{"formula": "clean Si(001)-2×1", "case": "reaction PCl3(g) → PCl2* + Cl* (dissociative adsorption; the two halves go to opposite ends of two neighbouring dimers) at whichever two nearby dimer atoms give the lowest path (bare Si and bare Si), 2.36 nm² cell", "xc": "transition-state theory on rev-vdW-DF2//r2SCAN+rVV10", "remark": "r2SCAN+rVV10 missed its lab check on barriers", "log10 of the reaction rate per free site in s⁻¹ from the gas at 1 Torr and 400 °C": 4.3, "log10 of the reaction rate per free site in s⁻¹ from the gas at 1 Torr and 600 °C": 3.5, "log10 of the reaction rate per free site in s⁻¹ from the gas at 1 Torr and 800 °C": 3.1, "log10 of the reaction rate per free site in s⁻¹ from the gas at 1 Torr and 1000 °C": 2.8, "log10 of the rate constant in s⁻¹ from the adsorbed state at 400 °C": 10.7, "log10 of the rate constant in s⁻¹ from the adsorbed state at 600 °C": 11.2}
{"formula": "α-cristobalite SiO2(101) surface with 4.9 single silanols/nm²", "case": "etch step (*O)3SiF + H2S(g) → (*O)2SiF(SH) + *OH (H2S breaking the Si-O back bond), computational cell spanning 1.63 nm² in the surface plane", "xc": "transition-state theory on HSE06-D3(BJ)//r2SCAN+rVV10 with a ωB97M-V cluster correction", "remark": "r2SCAN+rVV10 missed its lab check on barriers", "log10 of the reaction rate per free site in s⁻¹ from the gas phase at 1 Torr and 25 °C": -25.3, "log10 of the reaction rate per free site in s⁻¹ from the gas phase at 1 Torr and 250 °C": -13.7, "log10 of the reaction rate per free site in s⁻¹ from the gas phase at 1 Torr and 600 °C": -7.3, "log10 of the rate constant in s⁻¹ for reaction from the adsorbed state at 25 °C": -22.8, "log10 of the rate constant in s⁻¹ for reaction from the adsorbed state at 250 °C": -8.1, "log10 of the rate constant in s⁻¹ for reaction from the adsorbed state at 600 °C": -0.3}